Formula & Method & Remark & Result \\
\hline
amorphous Ga85Si15 oxide & r2SCAN+rVV10 & a learned potential made the glass; this method failed its lab check; its conductivities tend to be low & Allen-Feldman thermal conductivity at 600 K 0.959 W m-1 K-1 \\
Si$_{0.924}$C$_{0.076}$:H glass (34 at.% H, density 2.059 g/cm³) & r2SCAN+rVV10 & a learned potential made the glass; the alloy has partly unmixed; this method failed its lab check; its conductivities tend to be low & Allen-Feldman thermal conductivity at 100 K 0.354 W m-1 K-1; Allen-Feldman thermal conductivity at 150 K 0.451 W m-1 K-1; Allen-Feldman thermal conductivity at 200 K 0.507 W m-1 K-1; Allen-Feldman thermal conductivity at 250 K 0.541 W m-1 K-1; Allen-Feldman thermal conductivity at 400 K 0.586 W m-1 K-1; Allen-Feldman thermal conductivity at 500 K 0.599 W m-1 K-1 \\